MgLa3Al intermetallic, (001)-oriented slab, ~11 Å thick ({110} of the parent tetragonal lattice) by HSE06 => work function 3.21 eV
Ta3Nb4 intermetallic (I4/mmm), (110) facet, film 9.3 angstroms in thickness by r²SCAN+SOC => work function 4.72 eV
Au5Cu (Amm2), (010) surface, 7.1 Å film by r²SCAN => work function 4.92 eV
neptunium sulfide (NpS2) (P4/nmm), (001) facet, film 7.5 angstroms in thickness by LDA => work function 4.67 eV
NiCuTe, (001) film, about 12 Å thick (on the ordered crystal's own axes), with Fe for the outermost Cu by r²SCAN => work function 4.10 eV
zirconium tantalum selenide (Zr2TaSe6) (R-3), isolated sheet, layer count 2 by rVV10 => work function 5.15 eV
ZrW4Mo5 intermetallic (P4/mmm), (110) facet, film 8.9 angstroms in thickness by r²SCAN => work function 4.60 eV
barium copper germanide (BaCuGe3), (100)-oriented slab, with a thickness of about 9 Å, orientation given in the ordered crystal's own axes by optPBE-vdW => work function 3.75 eV
Co2Pt3 (I4/mmm), (110) surface, 7.6 Å film by PBEsol => work function 5.32 eV
magnesium tin phosphide (MgSnP), (10-11)-oriented slab, with a thickness of about 8 Å, orientation given in the ordered crystal's own axes by SCAN+rVV10 => work function 4.27 eV
Sc2ZrNiAu2Al3 (Amm2), (010) surface, 18.7 Å film by PBEsol => work function 3.85 eV
MnIr5 intermetallic, (010)-oriented slab, around 11 angstroms thick, outermost iridium swapped out for cobalt by vdW-DF-cx => work function 3.97 eV
LaRhPdIn2 intermetallic (P4/nmm), (100) facet, film 4.5 angstroms in thickness by PBEsol => work function 3.54 eV
cobalt nitride (Co2N) (Pnnm), (100) facet, film 6.3 angstroms in thickness by PBEsol => work function 4.61 eV
lanthanum bismuth telluride (La2BiTe) (R-3m), (11-20) facet, film 9.2 angstroms in thickness by PBEsol => work function 3.24 eV
barium iron silicide (BaFe2Si2) (I4/mmm), (100) facet, film 8.1 angstroms in thickness by HSE06 (remark: doubtful) => work function 3.26 eV